aqueous [SiO2(C6H5O)(OH)]²⁻ ion, tetrahedral, singlet, ligand bound by 1 phenolic O; ligand, in any protonation state: phenolate by ωB97M-V/SMD//B3LYP-D4 with no outer waters => Wiberg bond order from Si to the ligand's phenolic O 0.53, min. WBI(Si=O) 1.01, highest Si–oxo Wiberg bond order 1.02, silicon–hydroxo Wiberg bond order (WBO) 0.60
aqueous [Si(C6H5O)(OH)3] complex, tetrahedral, singlet, ligand bound by 1 phenolic O; ligand, in any protonation state: phenolate by ωB97M-V/SMD//B3LYP-D4 with no outer waters => Wiberg bond order from Si to the ligand's phenolic O 0.69, lowest Si–OH Wiberg bond index 0.76, maximum Si–OH Wiberg bond index 0.77